Computed values

* AlH2Cp adsorbed on Al-terminated NiAl(100): detailed balance with unit sticking on optB88-vdW//rev-vdW-DF2 (remark: the same calculation in rev-vdW-DF2 missed its lab check on binding energies; an adsorbate's ring lies on the surface, and has nearly left its metal) log₁₀ of the desorption rate coefficient in s⁻¹ at 200 °C -16.7, log₁₀ of the desorption rate coefficient in s⁻¹ at 300 °C -10.3, log₁₀ of the desorption rate coefficient in s⁻¹ at 400 °C -5.8
* Ni(acac)2 adsorbed on Al-terminated Ni2Al3(10-11), acac: acetylacetonate: detailed balance with unit sticking on RPBE//rev-vdW-DF2 (remark: the same calculation in rev-vdW-DF2 missed its lab check on binding energies) log₁₀ of the desorption rate coefficient in s⁻¹ at 200 °C -13.4, log₁₀ of the desorption rate coefficient in s⁻¹ at 300 °C -7.7, log₁₀ of the desorption rate coefficient in s⁻¹ at 400 °C -3.7